compound, symmetry, functional, result
Mn1 O9 P3 Rb1, R3, r2SCAN+U shifted to the HSE06 gap, refractive index at 589 nm (E ⊥ c) 1.53; refractive index along the c axis at 589 nm 1.51
C8H16B2CaN4, Ccce, r2SCAN+rVV10 shifted to the HSE06 gap, na(589 nm) 1.67; refractive index nb at 589 nm 1.72; refractive index along the c axis at 589 nm 1.75